We ran r2SCAN meta-GGA on TaMoCN (space group No. 186) (P3m1 site ordering, fraction of unlike pairs = 25%) and found that its D_calc is 11.71 g/cm3 and its mean nearest-neighbour (NN) spacing is 2.203 Å. When WB2 (space group No. 166) is calculated with r2SCAN meta-GGA, the D_calc is 12.43 g/cm3, the mean nearest-neighbour (NN) spacing is 1.935 Å, the lattice parameter a is 3.011 Å, the c-axis length is 20.97 Å and the mean bond length between the W site and its 10 nearest neighbours is 2.343 Å. When WB2 (hexagonal) is measured, the density is 12.75 g/cm³. When YScTl2Se4 (space group No. 2) (P-1 ordering) is calculated with r2SCAN meta-GGA, the D_calc is 6.440 g/cm3, the mean nearest-neighbour (NN) spacing is 2.896 Å, the lattice parameter a is 8.146 Å, the unit cell dimension b is 9.044 Å and the c-axis length is 10.75 Å. When Hf6CrOsRu4 (space group No. 71) is calculated with DFT (PBEsol), the D_calc is 14.44 g/cm3, the mean nearest-neighbour (NN) spacing is 2.768 Å, the lattice parameter a is 4.535 Å, the unit cell dimension b is 6.402 Å, the c-axis length is 13.61 Å and the mean bond length between the Hf site and its 14 nearest neighbours is 2.960 Å. We ran r2SCAN meta-GGA on BaMgAg2P2O8 (space group No. 147) and found that its D_calc is 5.372 g/cm3, its mean nearest-neighbour (NN) spacing is 1.791 Å, its lattice parameter a is 5.301 Å, its c-axis length is 7.206 Å and its mean bond length between the P site and its 4 nearest neighbours is 1.543 Å. When In2BiS (space group No. 166) is calculated with r2SCAN meta-GGA, the D_calc is 7.381 g/cm3, the mean nearest-neighbour (NN) spacing is 2.935 Å, the lattice parameter a is 4.153 Å, the c-axis length is 21.27 Å and the mean bond length between the S site and its 6 nearest neighbours is 2.885 Å. When PdInSn4 (space group No. 123) is calculated with r2SCAN meta-GGA, the D_calc is 7.314 g/cm3, the mean nearest-neighbour (NN) spacing is 2.874 Å, the lattice parameter a is 4.694 Å, the c-axis length is 7.172 Å and the mean bond length between the In site and its 8 nearest neighbours is 3.085 Å. We ran DFT (PBEsol) on SrCu2Se2 (space group No. 15) and found that its D_calc is 5.556 g/cm3, its mean nearest-neighbour (NN) spacing is 2.471 Å, its lattice parameter a is 4.545 Å, its unit cell dimension b is 15.95 Å, its c-axis length is 6.271 Å and its angle β between the conventional lattice vectors a and c is 101.5 degrees. When SbAs (space group No. 51) (Pmma site ordering, fraction of unlike pairs = 33%) is calculated with r2SCAN+D3(BJ), the D_calc is 6.227 g/cm3 and the mean nearest-neighbour (NN) spacing is 2.693 Å. Measurements on SbAs (stibarsen, R-3m) find a density of 6.307 g/cm³ (calculated from X-ray cell). When Pd3Fe7 (space group No. 12) (collinear AFM, moments changing sign from one (010) plane to the next) is calculated with r2SCAN meta-GGA, the D_calc is 8.959 g/cm3 and the mean nearest-neighbour (NN) spacing is 2.513 Å. We ran r2SCAN meta-GGA on Li2MgSnS4 (space group No. 7) and found that its D_calc is 2.660 g/cm3, its mean nearest-neighbour (NN) spacing is 2.412 Å, its lattice parameter a is 6.443 Å, its unit cell dimension b is 6.872 Å, its c-axis length is 10.29 Å and its angle β between the conventional lattice vectors a and c is 128.6 degrees. When Mn2GeSn (space group No. 123) is calculated with DFT (PBEsol) (remark: not the ground state), the D_calc is 8.790 g/cm3, the mean nearest-neighbour (NN) spacing is 2.577 Å, the lattice parameter a is 2.931 Å, the c-axis length is 6.625 Å and the mean bond length between the Sn site and its 14 nearest neighbours is 2.927 Å. When LaIn2 (space group No. 191) is calculated with DFT (PBEsol), the D_calc is 7.551 g/cm3, the mean nearest-neighbour (NN) spacing is 3.065 Å, the lattice parameter a is 4.983 Å, the c-axis length is 3.768 Å and the mean bond length between the La site and its 14 nearest neighbours is 3.486 Å. We ran r2SCAN meta-GGA on Sr2HfZrSb4 (space group No. 10) and found that its D_calc is 6.388 g/cm3, its mean nearest-neighbour (NN) spacing is 3.038 Å, its lattice parameter a is 7.447 Å, its unit cell dimension b is 4.297 Å, its c-axis length is 7.966 Å and its angle β between the conventional lattice vectors a and c is 108.1 degrees. When Sr3Ga2SnGe (space group Imm2) is calculated with r2SCAN meta-GGA, the D_calc is 4.813 g/cm3, the mean nearest-neighbour (NN) spacing is 2.892 Å, the lattice parameter a is 4.341 Å, the unit cell dimension b is 4.875 Å, the c-axis length is 19.36 Å and the mean bond length between the Ga site and its 3 nearest neighbours is 2.564 Å. When InGa5B2P8 (space group R3m) is calculated with r2SCAN meta-GGA, the D_calc is 4.062 g/cm3, the mean nearest-neighbour (NN) spacing is 2.226 Å, the lattice parameter a is 3.741 Å, the c-axis length is 74.17 Å and the average first-shell bond length around the P site is 2.300 Å.